Computed values

amorphous In-Ga oxide (In:Ga = 1:2), nearest metal to an H on metal at interstitial H (charge -1) by LAK ΔSCF on r2SCAN geometries (remark: not checked against measurements; a learned potential made the glass; some sites include a lasting rearrangement of the glass; most sites probably have a lower form) -> Ga 2p binding energy shift scatter (1σ, 4 sites where the selected atom is Ga) 0.29 eV, In 3d binding energy shift scatter (1σ, 4 sites where the selected atom is In) 0.46 eV
amorphous Ga$_{2}$O$_{3}$ (a-Ga$_{2}$O$_{3}$), metal with a share of the trapped electrons at an O vacancy holding one H (charge -1; with two electrons trapped on metals) by r2SCAN ΔSCF (remark: not checked against measurements; a learned potential made the glass; some sites include a lasting rearrangement of the glass; most sites are probably less stable than at charge +1) -> Ga 2p binding energy shift scatter (1σ, 22 sites where the selected atom is Ga) 0.30 eV